ThOs2B2 (Fddd)
functional: SevenNet-l3i5 (machine-learned potential)
lowest zone-center optical phonon frequency (negative if imaginary): 52.96 cm⁻¹

Bi<sub>3</sub>Li<sub>2</sub>NaS<sub>6</sub> (C2/m, #12), +3% biaxial strain in (010), no Poisson relaxation
functional: PBE
lowest zone-center optical phonon frequency (negative if imaginary): -106.3 cm⁻¹
mean high-frequency relative permittivity: 8.784
static refractive index n(0) averaged over directions: 2.964

MoSeTe, isolated sheet
functional: Stillinger-Weber (force field)
lowest zone-center optical phonon frequency (negative if imaginary): 97.18 cm⁻¹

NbVAg<sub>2</sub>O<sub>6</sub> (Fm-3m, #225)
functional: SevenNet-0 (machine-learned potential)
lowest zone-center optical phonon frequency (negative if imaginary): -224.6 cm⁻¹

HgCd3S2Se2 (Pmm2)
functional: PBEsol
lowest zone-center optical phonon frequency (negative if imaginary): 24.99 cm⁻¹

AgAlTe2 (P-3m1), -1.5% biaxial strain in the (0001) plane
functional: PET-OMat-S (machine-learned potential)
lowest zone-center optical phonon frequency (negative if imaginary): 48.04 cm⁻¹

Zn<sub>5</sub>CdS<sub>3</sub>Se<sub>3</sub> (Cm, #8)
functional: SevenNet-0 (machine-learned potential)
lowest zone-center optical phonon frequency (negative if imaginary): 53.88 cm⁻¹

inverse Heusler AlCoMn<sub>2</sub> (F-43m, #216), +2.4% biaxial strain in (001), no Poisson relaxation
functional: MACE-MPA-0 (machine-learned potential)
lowest zone-center optical phonon frequency (negative if imaginary): 157.4 cm⁻¹

Hg<sub>4</sub>Ni (Im-3m, #229)
functional: PET-OMat-S (machine-learned potential)
lowest zone-center optical phonon frequency (negative if imaginary): 21.90 cm⁻¹

SnFeOs<sub>2</sub> (Fm-3m, #225)
functional: PET-OMat-S (machine-learned potential)
lowest zone-center optical phonon frequency (negative if imaginary): 123.7 cm⁻¹

NbTa<sub>2</sub>N<sub>3</sub> (R32, #155)
functional: SevenNet-l3i5 (machine-learned potential)
lowest zone-center optical phonon frequency (negative if imaginary): 152.4 cm⁻¹

sodium oxide (Na<sub>2</sub>O) (Pn-3m, #224), in the Ag<sub>2</sub>O lattice
functional: PBE+D3
lowest zone-center optical phonon frequency (negative if imaginary): -136.2 cm⁻¹

Sn<sub>4</sub>GeC<sub>3</sub> (P-43m, #215)
functional: MACE-MPA-0 (machine-learned potential)
lowest zone-center optical phonon frequency (negative if imaginary): 94.55 cm⁻¹

Ga<sub>4</sub>Al<sub>3</sub>As<sub>7</sub> (R3m, #160)
functional: PET-MAD-S 1.6 (machine-learned potential)
lowest zone-center optical phonon frequency (negative if imaginary): 35.66 cm⁻¹

PtAuZn2Ge2 (R3m)
functional: PET-OMat-S (machine-learned potential)
lowest zone-center optical phonon frequency (negative if imaginary): 32.93 cm⁻¹

NaCl-type scandium monosulfide, -1% biaxial strain parallel to (001)
functional: WC
lowest zone-center optical phonon frequency (negative if imaginary): 314.6 cm⁻¹